Computed values

Compound & Symmetry & Case & Theory & Remark & Total spin moment per cell [Bohr magnetons] & Highest spin moment of any atom [Bohr magnetons] \\
\hline
ordered Sc$_{0.5}$Al$_{0.5}$N & C2/m, no. 12 & neutral Sc vacancy, +1% biaxial strain in the (11$\bar{2}$0) plane (cubic {110}), 36-atom supercell & GGA-PBE & doubtful & 0.256 & 0.021 \\
β-Y2Si2O7 & C2/m & neutral Y vacancy, 33-atom cell & PW91 & - & 3 & 0.343 \\
cubic elpasolite Cs$_2$F$_6$NaY & - & S on the F site, 16.7% S-doped & GGA-PBEsol & - & 1 & 0.966 \\
ordered AsSbSe$_{0.5}$Te$_{2.5}$ & Cm, no. 8 & P on the Te site (site 3 of 5), 1-in-15 replacement & PBEsol+D3(BJ) & doubtful & 0.028 & 0.002 \\
elpasolite-type AgCs$_2$F$_6$In & - & O on the F site, 8.33% O-doped & PW91 & - & 0.998 & 0.350 \\
CsCl-type CsBr & Pm-3m & Te substituting for Br, 1 in 16 & GGA-PBEsol & - & 0.999 & 0.403 \\
In$_2$O$_5$P & P$\bar{1}$, no. 2 & As on the O site (site 1 of 5), 1-in-20 replacement & GGA-PBEsol & - & 1 & 0.294 \\
ordered AlTa$_{0.5}$Nb$_{0.5}$O$_4$ & Pnc2, no. 30 & Hf on the Ta site, 1-in-4 replacement & r2SCAN+D3(BJ) & doubtful & 0.333 & 0.071 \\
BGaN$_2$ & P3m1, no. 156 & Sn on the Ga site (site 1 of 3), 1-in-12 replacement & GGA-PBEsol & - & 0.934 & 0.179 \\
CaO (calcium oxide) & I4/mmm, no. 139 & Na on the Ca site, 1-in-16 doping, with +3% equibiaxial strain parallel to (001) & r²SCAN & doubtful: the moment doesn't fit the electron count, so bands are partly filled on this k-mesh & 0.542 & 0.099 \\
α-Mg$_3$Sb$_2$ & - & neutral Mg vacancy (6-fold site), 30-atom supercell & GGA-PBE & doubtful & 0.387 & 0.015 \\
ordered W$_{0.25}$Mo$_{0.75}$Se$_{0.25}$Te$_{1.75}$ & P3m1, no. 156 & neutral Te vacancy (site 1 of 7), 36-atom supercell & optB86b-vdW & - & 1.951 & 0.621 \\
C$_2$SiTi & R3m, no. 160 & P on the C site (next to 1 Si and 3 Ti), 1-in-14 replacement & MS2 & doubtful: the moment doesn't fit the electron count, so bands are partly filled on this k-mesh & 0.508 & 0.065 \\
cubic Ba2CoWO6 & Fm-3m & point defect V_Ba⁰, simulation box of 30 atoms & r2SCAN+rVV10 & - & 11 & 3.004 \\
Mg2CdZn2O5 & R3m & neutral Zn vacancy (site 1 of 2), 30-atom cell & revTPSS & - & 1.986 & 0.377 \\
beta-cristobalite O$_2$Si & I$\bar{4}$2d, no. 122 & Al on the Si site, 1-in-8 doping, with +1% equibiaxial strain parallel to (001) & GGA-PBE & - & 1 & 0.123 \\
HfSiO4 & F-43m & neutral Hf vacancy, 24-atom cell & LDA & - & 4 & 0.643 \\
Ba$_2$SrTi$_3$O$_9$ (barium strontium titanium oxide) & P4mm, no. 99 & Cl on the O site (site 6 of 6), 11.1% Cl-doped & GGA-PBE & doubtful & 0.194 & 0.072 \\
ZnCr2Se4 & Fd-3m & neutral Se vacancy, 28-atom cell & r²SCAN & doubtful: the moment doesn't fit the electron count, so bands are partly filled on this k-mesh & 25.89 & 3.497 \\
YInAlN$_3$ (yttrium indium aluminum nitride) & P3m1, no. 156 & Si on the N site (next to 3 Al and 3 Y), 1-in-12 replacement & GGA-PBE & doubtful: the moment doesn't fit the electron count, so bands are partly filled on this k-mesh & 0.867 & 0.120 \\
ordered BaZr$_{0.5}$Ti$_{0.5}$O$_3$ & Fm$\bar{3}$m, no. 225 & N on the O site, 8.33% N-doped & GGA-PBE & - & 0.999 & 0.471 \\
Ge$_2$Si & C2/m, no. 12 & Mn on the Si site (next to 4 Ge), 25% Mn-doped & r²SCAN & - & 3.083 & 3.638 \\
ordered In$_{0.6}$Ga$_{0.4}$P$_{0.6}$As$_{0.4}$ & Cm, no. 8 & neutral Ga vacancy (next to 3 As and 1 P), 30-atom supercell & GGA-PBEsol & doubtful & 0.249 & 0.040 \\
ordered In$_{0.375}$Al$_{0.625}$N & Pm, no. 6 & neutral N vacancy (site 6 of 8), 32-atom supercell & GGA-PBEsol & doubtful & 0.170 & 0.005 \\